Calculated properties

Calculations on HfNpBa2O6 (space group C2/m) with r2SCAN+U yield a magnitude of the Hf quadrupole coupling constant of 142 MHz and a max. NQR freq. (Hf) of 28.4 MHz. Calculations on Rh2TeSCl2 (space group Cm) with r2SCAN+rVV10 yield an intralayer electron effective mass of 0.51 mₑ, an electron density-of-states effective mass of 0.97 mₑ, a conduction band effective density of states N_c at 300 K of 2.4e+19 cm^-3, an energy separation to the next conduction band of 0.45 eV, a hole mass of 1.8 mₑ and an in-plane effective mass of holes of 2.1 mₑ. With r²SCAN, we obtain for Ga4Mg4Ba5 (space group I4/m) a partial DOS of Ba 5d states at E_F per eV and Ba atom of 0.76, a partial DOS of Ga 4s states at E_F per eV and Ga atom of 0.020 and a partial DOS of Ga 4p states at E_F per eV and Ga atom of 1.14. With r2SCAN+rVV10, we obtain for Na2BaNpBr8 (space group P2/m) an electron density-of-states effective mass of 21 mₑ, a conduction band effective density of states N_c at 300 K of 2.4e+21 cm^-3, a splitting between the lowest CB and the next like-spin CB of 0.03 eV, a hole mass of 1.4 mₑ, a hole DOS mass m_dh of 4.0 mₑ and a VB effective density of states at 300 K of 2e+20 cm^-3. Calculations on CdI2-type rhodium ditelluride with r2SCAN+rVV10 yield a plasma energy ħω_p of 5.33 eV, an RMS Fermi velocity of 7.01 ×10⁵ m/s, a product of electrical resistivity ρ and carrier mean free path λ of 12.8 ×10⁻¹⁶ Ω m², a minimum plasma frequency of 4.31 eV, a max. plasma freq. of 5.78 eV and a ρ_0λ along the best axis of 11.0 ×10⁻¹⁶ Ω m². With r²SCAN, we obtain for Ca5Al5Bi (space group P-6m2) an Al 3p PDOS per atom integrated over occupied states of 2.7, a DOS-weighted average of E − E_F over occupied Al 3p states of -2.69 eV, a Bi 6s PDOS per atom integrated over occupied states of 1.9, a DOS-weighted average of E − E_F over occupied Bi 6s states of -11.12 eV, a Bi 6p PDOS per atom integrated over occupied states of 4.7 and a DOS-weighted average of E − E_F over occupied Bi 6p states of -2.57 eV. With r2SCAN shifted to the HSE06 gap, we obtain for SnB2S4 (space group P21/c) a refractive index in the long-wavelength limit of 2.67, an electronic part of the relative permittivity (ε_el) of 7.15, a RI at 589 nm of 2.90, a long-wavelength refractive-index anisotropy of 0.065, a 589 nm birefringence of 0.079 and a threshold energy for direct absorption of 1 per micrometer of 2.81 eV. Calculations on Ru2TiHfH6 (space group Amm2) with r²SCAN yield an electronic density of states N(E_F) with SO coupling of 0.27 per eV per atom and an atomization energy per atom with SOC of 4.04 eV per atom. Calculations on ScHf3 (space group Imm2) with r²SCAN yield a volume of 22.7 Å³ per atom. Calculations on Zn4PdSc (space group F-43m) with r²SCAN yield a volume of 15.0 Å³ per atom. Calculations on Sc4SnSbTe2 (space group P2/m) with r2SCAN+rVV10 yield a bare intraband plasma frequency ħω_p of 3.39 eV, a smallest principal Drude plasma energy ħω_p of 3.32 eV, a lowest bulk plasmon energy of 15.92 eV, a solar-weighted absorptance of an optically thick sample of 58 %, a VLT (10 nm film) of 37 % and a hyperbolic window width of 0.00 eV. Calculations on Sn5AsSe4 (space group I4/m) with r2SCAN+rVV10 yield a plasma energy ħω_p of 3.77 eV, an RMS Fermi velocity of 7.01 ×10⁵ m/s, a product of electrical resistivity ρ and carrier mean free path λ of 25.4 ×10⁻¹⁶ Ω m², a minimum plasma frequency of 3.59 eV, a max. plasma freq. of 4.11 eV and a ρ_0λ along the best axis of 21.5 ×10⁻¹⁶ Ω m².